Q: What does DFT (r2SCAN) give for rhombohedral Cs2ZrTe3O12 (R-3m, no. 166)?
A: The ab-plane effective electron mass is 0.52 mₑ and the electron effective mass along c is 0.47 mₑ.

Task: estimate the r2SCAN+rVV10 result for orthorhombic NH4Be(NH3)F3·NH3 (P2_12_12_1, no. 19).
Answer: conduction-band effective mass along a 0.56 mₑ, electron effective mass along c 0.56 mₑ and b-axis electron effective mass 0.59 mₑ

Q: What does r2SCAN+rVV10 give for trigonal PbPaCl6 (P-31c, no. 163)?
A: The ab-plane effective electron mass is 5.0 mₑ and the electron effective mass along c is 4.9 mₑ.

Q: What does r2SCAN+rVV10 give for orthorhombic Rb2PdP2 (Cmcm, no. 63)?
A: The conduction-band effective mass along a is 0.64 mₑ, the electron effective mass along c is 1.6 mₑ and the b-axis electron effective mass is 2.8 mₑ.

Q: What does DFT (r2SCAN) give for rhombohedral Pu2H4Se (R-3m, no. 166)?
A: The ab-plane effective electron mass is 3.2 mₑ and the electron effective mass along c is 12 mₑ.

Task: estimate the DFT (r2SCAN) result for orthorhombic Li2PdTeO6 (Pnn2, no. 34).
Answer: electron effective mass along c 1.5 mₑ, b-axis electron effective mass 12 mₑ and conduction-band effective mass along a 15 mₑ

Task: estimate the r2SCAN+rVV10 result for monoclinic Rb2NpSbTe4 (P2/m, no. 10).
Answer: b-axis electron effective mass 0.15 mₑ, electron effective mass along a direction 7° from [100] 0.35 mₑ and effective electron mass at 7° to the ab-plane normal 0.64 mₑ

Task: estimate the r2SCAN+rVV10 result for monoclinic C8H8O3S (P2_1/c, no. 14).
Answer: electron effective mass along a direction 5° from [100] 2.9 mₑ, effective electron mass at 5° to the ab-plane normal 20 mₑ and b-axis electron effective mass 25 mₑ

Q: What does r2SCAN+U give for Sr3CoO5 (I4/mcm)?
A: The ab-plane effective electron mass is 41 mₑ.

Q: What does r2SCAN+rVV10 give for orthorhombic Cs2AgCuCl4 (Fddd, no. 70)?
A: The conduction-band effective mass along a is 0.43 mₑ, the b-axis electron effective mass is 0.43 mₑ and the electron effective mass along c is 0.48 mₑ.

Task: estimate the r2SCAN+U result for tetragonal Tl2NiF4 (I4/mmm, no. 139).
Answer: ab-plane effective electron mass 0.53 mₑ and electron effective mass along c 0.77 mₑ

Task: estimate the DFT (r2SCAN) result for tetragonal RaZnAm2O5 (I4/mcm, no. 140).
Answer: ab-plane effective electron mass 3.0 mₑ and electron effective mass along c 7.3 mₑ

Task: estimate the DFT (r2SCAN) result for triclinic FeMo2Se4 (P-1, no. 2).
Answer: effective electron mass at 4° to the ab-plane normal 0.23 mₑ, effective electron mass along a direction 4° from [010] 1.7 mₑ and electron effective mass along a direction 4° from [100] 2.9 mₑ

Task: estimate the r2SCAN+rVV10 result for NbHPo2 (R3m).
Answer: ab-plane effective electron mass 0.53 mₑ and electron effective mass along c 0.45 mₑ

Task: estimate the DFT (r2SCAN) result for tetragonal HfTiSnO6 (P4_2nm, no. 102).
Answer: ab-plane effective electron mass 2.4 mₑ and electron effective mass along c 0.73 mₑ

Q: What does r2SCAN+rVV10 give for ZnICl (Cmmm)?
A: The electron effective mass along c is 0.19 mₑ, the b-axis electron effective mass is 0.37 mₑ and the conduction-band effective mass along a is 0.61 mₑ.

Q: What does r2SCAN+rVV10 give for orthorhombic Cs2FeCrS4 (Fddd, no. 70)?
A: The conduction-band effective mass along a is 1.6 mₑ and the b-axis electron effective mass is 2.1 mₑ.

Task: estimate the DFT (r2SCAN) result for orthorhombic LaBiF6 (Amm2, no. 38).
Answer: electron effective mass along c 0.81 mₑ, b-axis electron effective mass 0.85 mₑ and conduction-band effective mass along a 6.0 mₑ

Task: estimate the r2SCAN+rVV10 result for orthorhombic Na2GeAs2 (Ibam, no. 72).
Answer: b-axis electron effective mass 0.46 mₑ, conduction-band effective mass along a 0.48 mₑ and electron effective mass along c 1.8 mₑ

Q: What does r2SCAN+U give for monoclinic sodium chromium diphosphate (P2_1/c, no. 14)?
A: The effective electron mass at 10° to the [10−1] direction is 4.4 mₑ, the effective electron mass at 6° to the [101] direction is 8.5 mₑ and the b-axis electron effective mass is 9.7 mₑ.

Task: estimate the r2SCAN+rVV10 result for orthorhombic palladium(II) iodate (Pbca, no. 61).
Answer: conduction-band effective mass along a 1.4 mₑ, b-axis electron effective mass 1.5 mₑ and electron effective mass along c 9.2 mₑ

Q: What does r2SCAN+rVV10 give for tetragonal CuInAt4 (I-4, no. 82)?
A: The ab-plane effective electron mass is 0.19 mₑ and the electron effective mass along c is 0.25 mₑ.

Q: What does r2SCAN+U+rVV10 give for monoclinic CsTiVBr6 (C2, no. 5)?
A: The conduction-band effective mass along a is 10 mₑ.

Q: What does r2SCAN+rVV10 give for orthorhombic Ba3ThS7 (Imm2, no. 44)?
A: The conduction-band effective mass along a is 0.23 mₑ, the electron effective mass along c is 1.1 mₑ and the b-axis electron effective mass is 17 mₑ.

Q: What does DFT (r2SCAN) give for monoclinic FrIrF6 (C2/m, no. 12)?
A: The CB effective mass m_e* at 7° from the a* direction is 24 mₑ.

Task: estimate the r2SCAN+rVV10 result for tetragonal Na2InAlTe4 (I-4, no. 82).
Answer: ab-plane effective electron mass 0.29 mₑ and electron effective mass along c 0.35 mₑ

Q: What does r2SCAN+rVV10 give for rhombohedral CsCmTe2 (R-3m, no. 166)?
A: The ab-plane effective electron mass is 0.47 mₑ and the electron effective mass along c is 0.74 mₑ.

Task: estimate the DFT (r2SCAN) result for orthorhombic hafnyl sulfate (Pnma, no. 62).
Answer: b-axis electron effective mass 0.45 mₑ, electron effective mass along c 3.6 mₑ and conduction-band effective mass along a 5.3 mₑ

Q: What does r2SCAN+rVV10 give for monoclinic Tl3Bi2ScS6 (C2/m, no. 12)?
A: The effective electron mass at 9° to the [101] direction is 0.27 mₑ, the b-axis electron effective mass is 0.29 mₑ and the effective electron mass at 16° to the [10−1] direction is 0.34 mₑ.

Task: estimate the r2SCAN+rVV10 result for monoclinic Rb3Tl4Cl8 (C2/m, no. 12).
Answer: m_e* perpendicular to that axis 13 mₑ

Task: estimate the r2SCAN+rVV10 result for RbKEu2Bi2 (P4mm).
Answer: ab-plane effective electron mass 0.73 mₑ and electron effective mass along c 0.80 mₑ

Task: estimate the r2SCAN+rVV10 result for orthorhombic niobium oxide trifluoride (Immm, no. 71).
Answer: conduction-band effective mass along a 0.24 mₑ and b-axis electron effective mass 0.76 mₑ